Calculated properties

With HSE06, we obtain for Ti3CuZn2 (space group P4/mmm, No. 123) a calculated E_gap of 0.00 eV.
Calculations on a KRhF6(11-20) slab (space group R-3, No. 148) (thickness t = 7.5 Å) with PBEsol yield a calculated E_gap of 0.00 eV.
Calculations on Ti2BN (space group Cmcm, No. 63) with HISS yield a calculated E_gap of 0.00 eV.
Calculations on a Ca6Sn2O(10-10) slab (space group P-3m1, No. 164) (thickness t = 11.9 Å) with r²SCAN+D3(BJ)-ATM yield a calculated E_gap of 0.29 eV.
With HSE12s, we obtain for a CaLaAgTe3(001) slab (space group P21/m, No. 11) (thickness t = 9.5 Å) a calculated E_gap of 1.48 eV.
Calculations on the (10-10) surface of CaZnGe (space group P-62m) (6.0 Å film) with HSE06 yield a calculated E_gap of 0.00 eV.
Calculations on Mg3RhAl3Si2 (space group P-62m, No. 189) with OFR2 yield a calculated E_gap of 0.00 eV.
Calculations on Ba3WO6 (space group R-3, No. 148) with DD-RSH-CAM yield a calculated E_gap of 5.66 eV.
Calculations on the (110) surface of B2 VRu (space group Pm-3m) (4.2 Å film) with HSE06 yield a calculated E_gap of 0.00 eV. Experimentally, bulk VRu (CsCl type, Pm-3m) has a band gap of 0 eV (a metal, no gap).
With HSE06, we obtain for Rb2Cd2OSe2 (space group P-1, No. 2) a calculated E_gap of 2.37 eV.
With r²SCAN, we obtain for a TaWN(11-20) slab (space group P3m1, No. 156) (thickness t = 6.1 Å) a calculated E_gap of 0.00 eV.
With r²SCAN, we obtain for the (010) surface of Sc3AsTe3 (space group P21/m) (7.9 Å film) a calculated E_gap of 0.68 eV.
Calculations on ZrHf2S6 (space group P-31m, No. 162) with HSE06+D3(BJ) yield a calculated E_gap of 1.77 eV.
With r²SCAN, we obtain for a Mg5Pt3(101) slab (space group I4/mcm, No. 140) (thickness t = 9.4 Å) a calculated E_gap of 0.00 eV.
With HSE06, we obtain for an ordered Zr0.5Ti0.5B2(11-20) slab (space group P6/mmm, No. 191) (thickness t = 4.6 Å) a calculated E_gap of 0.00 eV.
Calculations on a Mg3LaY2Ir3(010) slab (space group Amm2, No. 38) (thickness t = 18.8 Å) with HSE12 yield a calculated E_gap of 0.00 eV.
Calculations on the (11-20) surface of Hg3ZnTe4 (space group R3m) (6.8 Å film) with HISS yield a calculated E_gap of 1.85 eV.
With HSE06, we obtain for the (100) surface of LaPdGa2Si (space group Imm2) (4.2 Å film) a calculated E_gap of 0.00 eV.
With r²SCAN, we obtain for a (101)-oriented film of Y5RuAg4 (ca. 10 Å thick, in the ordered crystal's own setting, outermost Ag sites occupied by Au) a calculated E_gap of 0.00 eV.
With HSE03, we obtain for a FePtNi(100) slab (space group C2, No. 5) (thickness t = 8.5 Å) a calculated E_gap of 0.00 eV.
With HSE06, we obtain for the (001) surface of YNiAu (space group P21/c) (6.8 Å film) a calculated E_gap of 0.00 eV.
With HSE06, we obtain for Ba3Ti2O6 (space group I4/mmm, No. 139) a calculated E_gap of 0.00 eV.
Calculations on a CaAuZn3(110) slab (space group Cmcm, No. 63) (thickness t = 20.5 Å) with HSE06 yield a calculated E_gap of 0.00 eV.
With PBEsol, we obtain for a (10-10) film of CoPt (about 9 Å thick, with Pd for the outermost Pt) a calculated E_gap of 0.00 eV.
With PBEsol, we obtain for InGa2NAs2 (space group P1, No. 1) a calculated E_gap of 0.00 eV.
Calculations on the (110) surface of Mo4Rh5Zn (space group P4/mmm) (7.7 Å film) with HSEsol yield a calculated E_gap of 0.00 eV.
Calculations on the (010) surface of TiAu2Zn2 (space group Cmcm) (8.6 Å film) with HSEsol yield a calculated E_gap of 0.00 eV.
Calculations on InGa2P3 (space group C2, No. 5) with r²SCAN yield a calculated E_gap of 1.77 eV.
Calculations on AgAuAl2O4 (space group P-6m2, No. 187) with HSE06 yield a calculated E_gap of 1.64 eV.
Calculations on a 2D form of TaWMo3S10 (space group Cm, No. 8) (layer count 1) with rVV10 yield a calculated E_gap of 0.00 eV.
With SG4, we obtain for a LaNi2GeN(100) slab (space group Cmcm, No. 63) (thickness t = 3.7 Å) a calculated E_gap of 0.00 eV.
With HSE06, we obtain for ordered BeGeP0.5Sb1.5 (space group C2, No. 5) a calculated E_gap of 0.59 eV.